First-principles data

compound, symmetry, functional, density of states N(E) averaged over approximately EF ± 0.2 eV [states/eV per atom]
Al4Nb2Sc, I4/mmm, r2SCAN meta-GGA, 0.403
AgTa8, I4/mmm, HSE03, 0.702